| Crystal | System | Theory | Remark | A_iso(⁶⁹Ga) [MHz] | Ga-69 dipolar hyperfine constant A_dip (A∥ = A_iso + 2A_dip) [MHz] |
|---|---|---|---|---|---|
| wurtzite gallium(III) nitride | Be_Ga-Fe_Ga complex, charge 0, spin 3, about C1 symmetry, nucleus: Ga with 4 N at 1.93 to 1.95 Å, 3.16 Å from the atom with the most spin | PBEsol on HSE06 geometries | a state with opposed spins is lower; not HSE06's ground state; not a gapped ground state in this method; the isotropic part lacks core polarization | -4.66 | 0.84 |